Calculated properties

When a C atom (bonded to 2 H, O and C; one of 4 alike) of intact adsorbed Si(OEt)4 on bare (111)-oriented aluminum surface (surface coverage 0.91 nm⁻²) is calculated with r2SCAN ΔSCF on r2SCAN+rVV10 geometries (remark: its lab check passed, but had no case like this; the hole is probably overscreened in this small cell), the C 1s core-level binding energy (CLBE, Fermi-level reference, aligned to one measured peak) is 287.60 eV.
We ran HSE06-D3(BJ)//r2SCAN+rVV10 on the reaction O-H* + Zr(OtBu)4 → O-Zr(OtBu)3* + tBuOH (first ligand exchange) on hydroxylated m-ZrO2(-111) with 4.5 bridging OH per nm² (1.33 nm² surface cell) (remark: not checked against measurements) and found that its reaction energy after byproduct desorption, relative to the separated reactants is -1.46 eV, its ΔE from infinitely separated reactants to infinitely separated products for the best of the sites tested is -2.70 eV, its ΔE (separated reactants → adsorbed products, before desorption) is -2.26 eV and its desorption energy of the gas-phase product is 0.80 eV.
When Ca at the Y position (CaY) in C-type Y2O3 (Y site, CN = 6 (O), d_avg = 2.28 Å, M = 1 μB (q = 0), 0 μB (q = -1)) is calculated with r2SCAN + one-dimensional multiphonon theory with HSE06 coupling (remark: the same atoms are lower as another defect; depends on the cell's size; the host also self-traps holes; from an extrapolated curve; such values missed their lab check badly, and real capture can be far faster), the σ_p (direct multiphonon, 300 K, q = -1) is 3.8e-15 cm².
We ran DFT-r2SCAN on a Zn atom (neighbours O at 1.96, 2.00, 2.18 and 2.29 Å; H at 1.57 Å; nearest metal Ga at 2.94 Å; 1.57 Å from the defect) at interstitial H (charge -1; as H on metal; nearest metals Zn at 1.6 Å, In at 2.0 Å, In at 2.7 Å, Ga at 3.1 Å and In at 3.4 Å) in amorphous In-Ga-Zn oxide (In:Ga:Zn = 3:1:1) (remark: such values missed their lab check; a learned potential made the glass; usually not the lowest form at this charge; the sign means little, as η is near 1) and found that its ⁶⁷Zn quadrupolar coupling constant C_Q is -21.1 MHz and its electric field gradient asymmetry parameter is 0.94.
We ran harmonic transition-state theory on optB88-vdW//rev-vdW-DF2 on the reaction RuCp2* → Ru(Cp)* + (Cp)* on Ru(0001) precovered with 3.8 CO per nm² (1.59 nm² surface supercell) (remark: the same calculation in rev-vdW-DF2 missed its lab check on clean surfaces' barriers; the saddle is mainly another motion than the bond's breaking; may be too fast, as any rise to the separated fragments isn't counted) and found that its decadic logarithm of the forward rate coefficient in s⁻¹ at 200 °C is -1.2, its decadic logarithm of the forward rate coefficient in s⁻¹ at 300 °C is 1.2 and its decadic logarithm of the forward rate coefficient in s⁻¹ at 400 °C is 2.9.
When the gas-phase dissociative electron attachment e⁻ + SiF3(iPr-amd) → SiF3⁻ + iPr-amd (iPr-amd: N,N'-diisopropylacetamidinato) is calculated with r2SCAN-D4//ωB97X-D3(BJ) (remark: not checked against measurements), the thermochemical threshold at 0 K is 2.31 eV.
We ran ωB97M-V/SMD//B3LYP-D4 on the aqueous cleavage of the Si-H bond of SiH-H on an edge of a ten-atom cage cut from silicon and capped with H, as on a (100) face (a cluster model of silicon) by HF2⁻ with NH4⁺ (3 extra explicit H2O, [preassociated etchant] = 1 M, associative mechanism) (remark: this method missed its lab check) and found that its complexation free energy at 25 °C (reactant complex minus separated reactants) is 34.9 kJ/mol, its ΔG‡(TS1) relative to separated reactants (Si–F formation + 2 H transfers, 25 °C) is 76.7 kJ/mol, its relative Gibbs energy of the intermediate adduct (25 °C, separated reactants taken as zero) is 61.4 kJ/mol, its ΔG(TS2, Si–H cleavage + H transfer) vs. separated reactants at 25 °C is 84.2 kJ/mol and its relative free energy of the product complex (PC) at 25 °C, with the sum of the isolated reactants set to zero is -17.0 kJ/mol.
We ran LDA on r2SCAN+rVV10 geometries on a polar Pca2_1 Hf0.5Zr0.5O2(001) slab between the Ti faces of two TiN(111) electrodes shorted together (8 cation planes (ordered alloy), rock-salt TiN under strain to fit the film, abrupt single-domain interfaces, polarization taken relative to cubic fluorite, W for the metal of the electrode's first plane at the top interface, polarized toward the top interface) (remark: not checked against measurements) and found that its internal electric field along the film normal (positive along the polarization) is 3.3 MV/cm.
We ran r2SCAN+rVV10 on a surface Pt atom (bonded to H and 9 Pt; 0.1 Å above the adsorbate-free surface's top heavy atom) beside reacted SiH2I2 (split into SiH (on Pt), H (on Pt) and 2 × I (on Pt)) on bare Pt(111) (coverage 0.94 per nm²) (remark: other products may be lower) and found that its internuclear distance of the platinum-hydrogen bond is 1.74 Å, its shortest Pt–Pt bond length is 2.73 Å and its d_max(Pt–Pt) is 2.83 Å.
When gaseous AlMe(OMe)2 (name: dimethoxo(methyl)aluminium) is calculated with G0W0@ωB97X-D3(BJ)//ωB97X-D3(BJ), the electron binding energy of occupied level 1, numbered downward from the highest with degenerate levels taken together is 10.5 eV.
We ran DFT-r2SCAN on dissolved Mg in orthorhombic MoN (space group Pnma) (rich limits from the elemental reference phases or the onset of spontaneous vacancy formation, neglecting secondary compound phases) (remark: this method missed its lab check; the perfect host can distort, which makes this less sure; this route is in doubt) and found that its Mo-rich equilibrium activation enthalpy of diffusion via V_Mo, with its most stable site as the zero of energy is 3.57 eV and its activation energy for Mo-vacancy-mediated diffusion at equilibrium under N-rich conditions, referenced to the most stable site is 2.55 eV.
When a neutral O atom on As's site in AlAs(110) surface without adsorbates (surface cell area 1.36 nm²) is calculated with r2SCAN+rVV10 (remark: the dopant has lost some of that site's bonds), the Bader atomic charge of O in layer 6 is -1.83 e.